formula & system & functional & remark & quadrupole coupling C_Q of ¹⁷O [MHz] \\
\hline
a-InGaZnO₄ cooled at a rate of 3 × 10¹² K/s & O atom (bonded to 1 In, 1 Ga and 2 Zn at 1.88 to 2.27 Å), sample 8, generated by quenching, no defect introduced & HSE06 on r²SCAN geometries & such values missed their lab check; a learned potential made the glass; the sign means little, as η is near 1 & -4.02 \\